| Compound | System | Theory | Remark | Calculated mean energy of the Sb p level in the gap (above the valence band edge) [eV] | Calculated bottom of the Sb p level in the gap (above the valence band edge) [eV] | Calculated top of the Sb p level in the gap (above the valence band edge) [eV] | Occupancy of the Sb p level in the band gap [%] | Share on Sb of the Sb p level in the gap [%] |
|---|---|---|---|---|---|---|---|---|
| 3C-SiC (F-43m) with Sb on 3.7% of the C sites (1.8×10²¹ cm⁻³) | periodic array of neutral dopants, at the undoped r2SCAN lattice, no spin-orbit coupling | HSE06 on r2SCAN geometries | not checked against measurements; the valence band edge is ill-defined | 0.51 | 0.33 | 0.77 | 100 | 34 |